DFT results

Formula, Symmetry, Method, Remark, Formation energy from the elements [eV per atom]
CaMg2As2O8, "R-3, no. 148", SevenNet-0 (machine-learned potential), -, -2.07
SrPtSbAs, Cm, DFT-PBEsol, -, -0.78
VCoGe, "P63mc, no. 186", DFT-PBEsol, -, -0.35
YMnC, "P42/mmc, no. 131", DFT-PBEsol, not the ground state, -0.17
NbWMo2Se8, "Imm2, no. 44", vdW-DF-cx, doubtful: it includes the strain energy of another functional's geometry, -0.67
SrNiRuSn2, "P4/nmm, no. 129", DFT-PBEsol, -, -0.29
YAu2Al2, "I4/mmm, no. 139", GAM, doubtful: it relaxed to a cell whose proportions differ from the given one's by over 8%, -0.18
Zn2Ga3AlIn2, "Immm, no. 71", DFT-PBEsol, -, 0.09